{"formula": "Föppl-structure Li2O2", "xc": "r²SCAN+rVV10", "net spin moment [μB per atom]": 0.00}
{"formula": "Bi2ZrO4F2", "sg": "I4/mmm", "xc": "HSE06", "formation energy per atom [eV per atom]": -2.34}
{"formula": "BiRhSe", "sg": "Pbca", "case": "temperature: 300", "xc": "Boltzmann equation in r²SCAN+rVV10", "directionally averaged lattice thermal conductivity κL at 300 K from the r2SCAN phonon BTE [W/m-K]": 11.19, "lowest principal lattice thermal conductivity at 300 K from the phonon Boltzmann equation with r2SCAN force constants [W/m-K]": 9.18, "ratio of largest to smallest principal lattice thermal conductivity at 300 K from the phonon Boltzmann equation at the r²SCAN level": 1.39, "mean relative spectral width of the phonon modes at 300 K from Boltzmann transport theory at the r²SCAN level [%]": 0.33, "fraction of the phonon thermal conductivity carried by interband tunneling at 300 K (r2SCAN BTE) [%]": 0.86}
{"formula": "Sc2Os3Ge", "sg": "R-3m", "xc": "r²SCAN", "crystallographic density Dx [g/cm³]": 12.28, "formation energy ΔEcp relative to the most competing phases [meV atom⁻¹]": 174, "E_coh per atom [eV per atom]": 6.43, "total density of states (TDOS) at EF [per eV per atom]": 0.82}
{"formula": "LaY3Rh3PtSbTe3", "sg": "Amm2", "case": "temperature: 300", "xc": "r²SCAN", "lattice contribution to the c-axis thermal conductivity at 300 K from Boltzmann transport theory at the r2SCAN level [W/m-K]": 1.65}
{"formula": "ordered Ta2.5Nb0.5Sn", "sg": "P-4m2", "xc": "r²SCAN", "cell volume per atom [Å3/atom]": 18.6}
{"formula": "ThHf2O6(110)", "sg": "C2/m", "xc": "r²SCAN", "surface energy γ [J/m²]": 1.09}
{"formula": "Ge3Si2As", "sg": "R-3m", "case": "temperature: 300", "xc": "r²SCAN+D4", "isotopically pure average lattice thermal conductivity at 300 K (r2SCAN, BTE) [W/m-K]": 46.09, "four-phonon scattering fraction for heat-carrying modes at 300 K from the Boltzmann transport equation with r2SCAN [%]": 9.5, "phonon mean free path at 50% cumulative lattice thermal conductivity at 300 K (BTE, r2SCAN) [nm]": 232.2}
{"formula": "Tc7N", "sg": "R-3", "xc": "r²SCAN", "G [GPa]": 161, "modulus of elasticity in tension [GPa]": 413}
{"formula": "BiSb", "sg": "P63mc", "xc": "HSE06 with spin-orbit coupling", "theoretical band gap [eV]": 0.00}
{"formula": "(NS2)(AsF6)", "sg": "C2/m", "case": "(31-1)-oriented surface", "xc": "r²SCAN+rVV10", "surface energy γ [J/m²]": 0.20}
{"formula": "CuGaSb2", "sg": "Pca21", "xc": "r²SCAN+rVV10", "crystallographic density Dx [g/cm³]": 6.69, "formation energy ΔEcp relative to the most competing phases [meV atom⁻¹]": 157, "E_coh per atom [eV per atom]": 3.14, "total density of states (TDOS) at EF [per eV per atom]": 0.09}
{"formula": "RbBa3Ca12Nb16O48", "sg": "Pmmm", "xc": "r²SCAN, from the optical spectrum", "Drude plasma energy ħω_p [eV]": 4.15}
{"formula": "K8Ba7Cu8O15", "sg": "Pm", "xc": "r²SCAN+U", "net spin moment [μB per atom]": 0.00}
{"formula": "Co6NiCuB4(110)", "sg": "Pm", "xc": "r²SCAN", "surface energy γ [J/m²]": 2.56}
{"formula": "ZnBeO2", "sg": "I-42d", "xc": "r²SCAN", "crystallographic density Dx [g/cm³]": 4.93, "formation energy ΔEcp relative to the most competing phases [meV atom⁻¹]": 43, "E_coh per atom [eV per atom]": 5.00}
{"formula": "Pb3BiAuSeS4", "sg": "Cm", "xc": "rev-vdW-DF2", "net spin moment [μB per atom]": 0.00}
{"formula": "tistarite (Ti2O3)", "measured": "density 4.49 g/cm³ (corundum)", "xc": "r²SCANh", "crystallographic density Dx [g/cm³]": 4.59, "formation energy ΔEcp relative to the most competing phases [meV atom⁻¹]": -10}
{"formula": "Mo3GeSi5", "sg": "Fmm2", "case": "spin-orbit: if heavy", "xc": "phonons alone in r²SCAN, at 300 K", "intrinsic (phonon-limited) resistivity ρe-ph at T = 300 K (r²SCAN plus SOC correction, if any) [micro-ohm cm]": 15.62, "electronic mean free path ℓ at T = 300 K from r²SCAN, with any spin–orbit coupling correction included [nm]": 41.0}
{"formula": "La3BiO7", "sg": "Cmcm", "xc": "r²SCAN", "theoretical minimum direct band gap [eV]": 2.21}
{"formula": "CuHg2InTe4", "sg": "I-42m", "xc": "HSE06", "theoretical minimum direct band gap [eV]": 0.48, "crystallographic density Dx [g/cm³]": 6.89, "formation energy ΔEcp relative to the most competing phases [meV atom⁻¹]": 3}
{"formula": "FeF4", "sg": "Fdd2", "case": "temperature: 300", "xc": "r²SCAN+U", "four-phonon contribution to the total scattering rate of heat-carrying phonons at 300 K (BTE, r2SCAN+U) [%]": 14.9, "thermal-conductivity-weighted median phonon mean free path Λ50 at 300 K (Boltzmann transport, r2SCAN with Hubbard U) [nm]": 12.4}
{"formula": "BeNbTe", "sg": "Cmcm", "xc": "isotropic Eliashberg theory in r²SCAN", "superconducting Tc within the isotropic approximation to Eliashberg theory [K]": 5.8}
{"formula": "AuInO2", "sg": "R-3m", "xc": "r²SCAN", "remark": "with spin-orbit coupling", "formation energy ΔEcp relative to the most competing phases [meV atom⁻¹]": 37}